Simulation summary

BEEF-vdW (VASP) gives oxygen on Zr(0001), after 13.2 L of O2 at 300 K an E_ads of the last O atoms of -4.60 eV and a mean adsorption energy of oxygen of -5.43 eV.

r2SCAN (VASP, on a learned potential's structure) gives Si hopping along Si⁰-Si³⁺-O at a Si(110)/SiO2 interface, model A (entry 7: Si-Si 2.34 Å, Si-O-Si 131°) a net energy change on hopping of 0.260 eV.

LDA (CP2K, on a learned potential's structure, mesh ang: 28, transmission mesh ang: 130) gives the (21-30) grain boundary of Ru interstitially co-doped with S at site 1 and O at site 3 a grain boundary specific resistivity of 1.113 fΩ m².

HSE06 (CP2K, on a learned potential's structure) predicts that the O–Si(IV)–O diffusion step for phosphorus at the model E interface between Si(111) and SiO2 (around site 28, Si–O–Si angles of 149° and 148°) in a cell with +3.7% strain and charge +1 has a form. energy (ref. atom in c-Si and same-charge host) of 4.07 eV.

PET-MAD (a learned potential) predicts that a Σ9(114) copper bicrystal with oxygen occupying grain-boundary interstice 1 has an average segregation energy per defect of -0.63 eV, an EGB of 0.31 J/m2 and a grain boundary excess volume of 0.480 Å.

r2SCAN (VASP, relaxed) gives selenium replacing silicon at site 2 (surrounded by 2 Ti and 3 Si) in atomic plane 2 of sample 14 of an amorphous Ti0.50Si0.50 contact on silicon a segregation energy relative to the bulk of -2.02 eV, a ΦBn shift of 0.234 eV and an excess volume introduced by the dopant of 14.4 Å³.

r2SCAN meta-GGA predicts that a Σ13(320) grain boundary in Cu with S for its roomy atom has an average segregation energy per defect of -0.92 eV, a grain boundary excess volume of 1.10 Å and a grain boundary specific resistivity of 0.735 fΩ m².

the mean of r2SCAN and BEEF-vdW predicts that oxygen on a monolayer of Al on W on Al(111) at +2% strain has an adsorption energy of atomic oxygen at 1/4 monolayer coverage of -4.24 eV, a change in work function at a coverage of 1/4 monolayer of -0.03 eV and an energy of surface–subsurface layer interchange in the presence of chemisorbed O of 0.99 eV atom⁻¹.

BEEF-vdW (VASP, hop ceiling: 0.15) predicts that chemisorbed O on 1 ML Rh/Ru(0001) after dosing 10 L of O2 at 450 K has an E_ads of the last O atoms of -1.59 eV and a mean adsorption energy of oxygen of -1.64 eV.

r2SCAN (our DFT code, on VASP's structure) gives phosphorus incorporated in the film on the Si site surrounded by 7 Ti and 2 Si atoms (site 23) in wide sample 7 of silicon contacted with amorphous Ti0.50Si0.50 a segregation energy relative to the bulk of -0.65 eV and a ΦBn shift of 0.001 eV.

r2SCAN meta-GGA gives sulfur replacing silicon at site 3 (surrounded by 6 Ti and 2 Si) in atomic plane 1 of sample 11 of an amorphous Ti0.50Si0.50 contact on silicon an excess volume introduced by the dopant of 4.49 Å³, a residual energy after dopant removal of 1.20 eV and a magnitude of the residual volume change after removing the dopant of 0.14 Å³.

kinetic Monte Carlo on the mean of r2SCAN and BEEF-vdW predicts that the oxygen adlayer formed by exposing W(110) to 3 langmuirs of O2 at 350 K has a Θ(O) of 0.30 ML.